Ir$_2$K$_2$Te$_3$Se (space group Cm, #8) by DFT-r2SCAN (remark: doubtful) -> m$_e$* 0.30 m_e